Computed values

hexagonal TiNb2AlC2 [No. 194] by r²SCAN → density 6.03 g/cm^3, crystal binding energy relative to isolated atoms 6.82 eV per atom, density of states at the Fermi level 0.25 per eV per atom
tetragonal Ag2MgSiTe4(102) surface [No. 82] by r2SCAN+rVV10 (remark: a learned potential puts a cut that couldn't be used 0.07 J/m² lower) → semilocal IP 5.53 eV, CBM depth below vacuum (semi-local functional) 4.20 eV
Pt3Au2 [R-3m] by r²SCAN → cell volume per atom 16 Å^3/atom
monoclinic Ba15MgZr12Ti4O48(11-1) surface [No. 8] by r²SCAN → surface formation energy 1.1 J m⁻²
orthorhombic Ba3Al2Sn2 [No. 71] by GGA-PBEsol → theoretical band gap Eg 0.0 eV
In7CrV8O32 [C2/m] by HSE → theoretical band gap Eg 4.2 eV
trigonal BiSb2Te3 [No. 164] by r2SCAN+D4 → net spin moment 0.0 μB/atom
Th2Pd [I4/mcm] by r2SCAN+rVV10 → shear modulus of elasticity 22 GPa, elastic modulus 62 GPa